DFT results

According to HSE06 on r2SCAN geometries, an In atom (bonded to 5 O; 3.92 Å from the defect) at interstitial H (charge -1; as H on metal; nearest metals Zn at 1.6 Å, Zn at 1.8 Å, Ga at 2.6 Å, Zn at 2.7 Å and In at 3.2 Å) in a-InGaZnO₄ (remark: such values missed their lab check, which had only other elements; a learned potential made the glass; usually not the lowest form at this charge; the sign means little, as η is near 1) has a quadrupole coupling C_Q of ¹¹⁵In of 165 MHz. According to PBE0-D3(BJ) on r2SCAN+rVV10 geometries, one Cl2 molecule in densified amorphous SiO2 (at one cell's bottleneck, in a ring of 10 Si and 10 O atoms, centred 2.14 Å from the nearest atom of the undisturbed glass, closest contact Cl to O 2.39 Å) (remark: not checked against measurements; the glass is a bond-switching model; for the intact gas, which may also react with the glass) has a barrier to permeation (highest point of the easiest path through the glass, relative to the free gas) of 2.82 eV and a barrier to diffusion (highest point of the easiest path through the glass, relative to the lowest site) of 2.98 eV.